Simulation summary

1. half-Heusler TaIrGe: PBEsol hole eff. mass (directional harmonic avg.) 0.650 m_e, Voigt–Reuss–Hill shear modulus 81.52 GPa, aggregate Young's modulus Y (VRH) 217.2 GPa, c11 294.7 GPa, c12 176.7 GPa
2. Ba2OsBiO6 (space group R-3, No. 148): r2SCAN+SOC (remark: not the ground state; doubtful) hole eff. mass (directional harmonic avg.) 2.082 m_e
3. K2Cd2SSe2 (space group C2/m, No. 12): mBEEF (remark: doubtful) hole eff. mass (directional harmonic avg.) 0.845 m_e
4. Ba2Sr2Ca4Si3Ge (space group I4mm): r2SCAN+SOC hole eff. mass (directional harmonic avg.) 0.380 m_e
5. CsTlCu2Cl4 (space group I222): BEEF-vdW hole eff. mass (directional harmonic avg.) 2.473 m_e
6. CuCNTe (space group R3m, No. 160): r2SCAN hole eff. mass (directional harmonic avg.) 0.348 m_e, Voigt–Reuss–Hill shear modulus 14.17 GPa, aggregate Young's modulus Y (VRH) 38.01 GPa, c11 50.37 GPa, c12 25.41 GPa
7. BaSrO4 (space group Cmmm, No. 65): BEEF-vdW hole eff. mass (directional harmonic avg.) 2.935 m_e
8. LiSr2AgO4 (space group P4/mmm, No. 123): HSEsol (remark: doubtful) hole eff. mass (directional harmonic avg.) 0.961 m_e